Simulation summary

1. Dy2Hg3 (space group P21/m), (10-2) surface: DFT (r2SCAN) work function φ 3.48 eV